Calculated properties

Calculations on AlGaN2(100) [wurtzite (11-20)] contacted by LaGa2(0001) with r²SCAN+rVV10 with HSE06 band edges (remark: this method failed a lab check: a barrier's change between two metals on one substrate) yield an E_c − E_F at the interface of 2.28 eV and an E_F − E_v at the interface of 2.11 eV.
Calculations on cubic ZnS(110) contacted by V2GaC(0001), lattice match 3 with r²SCAN+rVV10 with HSE06 band edges (remark: this method failed a lab check: a barrier's change between two metals on one substrate) yield an E_c − E_F at the interface of 0.794 eV and an E_F − E_v at the interface of 2.61 eV.
Calculations on LiCl(100) contacted by YB12(110), lattice match 2 with r²SCAN+rVV10 with HSE06 band edges (remark: this method failed a lab check: a barrier's change between two metals on one substrate) yield an E_c − E_F at the interface of 4.42 eV and an E_F − E_v at the interface of 3.47 eV.
With r²SCAN+rVV10 with HSE06 band edges, we obtain for I4/mmm Y2BiO2(001) on Pm-3m SrTiO3(100) (remark: this method failed a lab check: a barrier's change between two metals on one substrate) an E_c − E_F at the interface of -0.0232 eV and an E_F − E_v at the interface of 3.36 eV.